DFT results

monoclinic Sn2Ge2S2TeSe (space group Pm, No. 6) / DFT-LDA (remark: without LO-TO splitting) / highest-frequency Γ mode without LO–TO splitting 251 1/cm